HSE06 on r2SCAN geometries gives an O atom (bonded to 1 In, 1 Ga and 1 Zn at 1.83 to 2.11 Å) (the lower in coupling of 2 such) in InGaZnO4 in a low-density amorphous state at 5.53 g/cm³ (quenched structure 4, no defects) (remark: such values missed their lab check; a learned potential made the glass) an oxygen-17 quadrupolar coupling C_Q of 4.55 MHz. r²SCAN gives an O atom (bonded to 1 In, 1 Ga and 2 Zn at 1.93 to 2.22 Å) in amorphous multicomponent oxide with In, Ga and Zn cations in a mole ratio of 1:1:4 (quenched structure 3, no defects) (remark: such values missed their lab check; a learned potential made the glass) an oxygen-17 quadrupolar coupling C_Q of -3.14 MHz and an asymmetry ηQ of the quadrupole coupling tensor of 0.33.